Formula & Space group & System & Method & Remark & Result \\
\hline
Ta₅WMn₄ & P4/mmm & - & SevenNet-l3i5 (machine-learned potential) & without LO-TO splitting & highest-frequency Γ mode without LO–TO splitting 235 cm⁻¹ \\
WAlO4 & Cmmm & +1.5% biaxial strain in the (001) plane, other dimensions held & r2SCAN meta-GGA & - & mean nearest-neighbour distance 1.921 Å; shortest W–neighbor distance in the first coordination shell 1.927 Å; distance from W to its farthest first-shell neighbor 2.014 Å \\
La3Pd4Ag4 & Immm & on the lattice of La3Pd4Zn4 & optB88-vdW & - & near-Fermi-level density of states (DOS, window half-width ≈ 0.4 eV) 0.471 states/eV per atom \\
CBrN & Pmmn & - & DFT-LDA & - & me* 0.71 m0 \\